According to r2SCAN's bands fitted to HSE06's (with spin-orbit coupling), Cd2TeSe in R3m has a HSE06+SOC band gap of the bands used of 0.83 eV. At the r2SCAN's bands fitted to HSE06's (with spin-orbit coupling) level, Te3 Y2 in Fddd, #70 shows a HSE06+SOC band gap of the bands used of 0.85 eV.